DFT results

Crystal & Space group & Case & Theory & Result \\
\hline
Al8 Ba1 Ca3 & Cm, #8 & tin dopant on an aluminum site (Sn_Al) (site 2 of 4), 1 in every 24 substituted & LDA & density of states within about 0.4 eV of the Fermi level 0.516 states/eV per atom \\
Cu12 Nb1 Ti2 & I4/m, #87 & - & HSE06 & density of states within about 0.4 eV of the Fermi level 0.437 states/eV per atom \\
Magnéli phase Ti5O9 & - & lanthanum dopant on a titanium site (La_Ti) (site 6 of 6), 1 in every 10 substituted & PBEsol & density of states within about 0.4 eV of the Fermi level 0.539 states/eV per atom; net spin moment of the cell 0.000 μB; largest spin moment on one atom 0.000 μB \\
Ag1 Ca1 Si2 Zn1 & I-4m2, #119 & nickel dopant on a silver site (Ni_Ag), 1 in every 5 substituted & PBEsol & density of states within about 0.4 eV of the Fermi level 0.231 states/eV per atom \\
Nb1 Si4 Ti1 & C2/m, #12 & - & OFR2 & density of states within about 0.4 eV of the Fermi level 0.411 states/eV per atom \\
Hf2 N4 Ti3 & P-3m1, #164 & carbon dopant on a nitrogen site (C_N) (site 2 of 2), 1 in every 16 substituted & PBEsol & density of states within about 0.4 eV of the Fermi level 0.482 states/eV per atom \\
As1 La4 Te3 & R-3m, #166 & neutral missing tellurium atom (v_Te) (site 2 of 2), 32-atom supercell & r2SCAN+SOC & density of states within about 0.4 eV of the Fermi level 0.591 states/eV per atom \\
hexagonal MgB2 & - & niobium dopant on a magnesium site (Nb_Mg), 1 in every 8 substituted & PBEsol & density of states within about 0.4 eV of the Fermi level 0.280 states/eV per atom \\